First-principles data

| compound | system | method | remark | harmonic wavenumber (intensity-weighted mean) [cm-1] |
|---|---|---|---|---|
| (101)-oriented alpha-cristobalite SiO₂ with 4.9 Q3 Si-OH surface sites per nm² | band of the rock of CH3 bonded to Si (the highest in wavenumber of 3 such; 3 modes per cell) at the reacting site before the step O-SiMe3* + Si2Cl6 → O-Si(SiCl3)Cl2* + SiMe3Cl (earlier: SiMe3(NMe2) binds at O-H and loses NMe2 as HNMe2; SiCl3 = trichlorosilyl), 1.6 nm² supercell | rev-vdW-DF2 | such values missed their lab check in r2SCAN+rVV10 | 839 |